Simulation summary

Compound; Space group; Functional; Magnetization M [μ_B/atom]; observed
Ni2Ga3Ge; Pnma; DFT-r2SCAN; 0.0; -
Lu8Zr5O22; Amm2; r2SCAN0; 0.0; -
KCu4Sb2; R-3m, no. 166; r2SCAN+rVV10; 0.0; -
HgCdIn4Se8; F-43m, no. 216; r2SCAN+rVV10; 0.0; -
Co4Fe8Te3Se9; Pm, no. 6; DFT-r2SCAN; 0.0; -
NaFePtO4; P21/c, no. 14; r2SCAN+U; 0.0; -
Zn2BiSb3; P41, no. 76; r2SCAN+rVV10; 0.0; -
germanium dioxide (GeO2); Pbca, no. 61; DFT-r2SCAN; 0.0; -
Ba8Pt3Cu; R-3m, no. 166; optB86b-vdW; 0.0; -
Si20C3; Pm-3n, no. 223; DFT-r2SCAN; 0.0; -
RaBa3Ce4As8; R-3m; r2SCAN+rVV10; 0.0; -
ScTi2N3; P-3m1, no. 164; DFT-r2SCAN; 0.0; -
BaGeO(TeO3)2; C2, no. 5; r2SCAN+rVV10; 0.0; -
TiV2O7; Pbca; r2SCAN+U; 0.0; -
rutile-type chromium dioxide; -; DFT-r2SCAN; 0.7; saturation moment per atom = 0.69 μB (0 K)
ZnAlAsS; R3m, no. 160; DFT-HSE06; 0.0; -
Mo5Ru3Al2; P4/mmm, no. 123; DFT-r2SCAN; 0.0; -
Ba2LaLuGa2O8; P21; DFT-r2SCAN; 0.0; -
Cu3Si; Pmmn; DFT-r2SCAN; 0.0; -
BaTa3O8; Cmmm, no. 65; DFT-r2SCAN; 0.0; -
ReIrSi2; P21, no. 4; DFT-r2SCAN; 0.0; -
TaOBr2; C2/m, no. 12; vdW-DF-cx; 0.0; -
Be3CoSe4; P-43m; DFT-r2SCAN; 0.0; -
HfTa2Bi; Cmcm, no. 63; DFT-r2SCAN; 0.0; -